Calculated properties

formula; space group; functional; AMSET hole drift mobility at T = 900 K [cm² V⁻¹ s⁻¹]; AMSET power factor S²σ at optimal hole doping at 900 K [μW/(cm K²)]; p-type Seebeck coefficient S (10¹⁹ cm⁻³, 900 K, AMSET) [μV/K]; dimensionless figure of merit at 900 K, optimized over hole concentration, for an assumed phonon thermal conductivity; AMSET-calculated p-type mobility at 900 K along the axis with the second-highest mobility [cm² V⁻¹ s⁻¹]; polar optical phonon scattering rate of holes in the pure crystal at 900 K [per ps]
monoclinic TiGe₂O₆; C2/c; AMSET without the carriers' screening of phonons (r²SCAN's bands fitted to HSE06's, with spin-orbit coupling); 0.0; 1.6; 615; 0.14; 0.0; 981.3
hexagonal Mg₃BN₃; -; AMSET without the carriers' screening of phonons (r²SCAN's bands fitted to HSE06's, with spin-orbit coupling); 1; 4.3; 613; 0.34; 1; 886.7